At the DFT-PBEsol level, BaAg2Se2 (space group P-3m1) (on the lattice of SrAg2Se2) shows a lowest zone-centre optic mode frequency (negative when imaginary) of 47.14 cm⁻¹.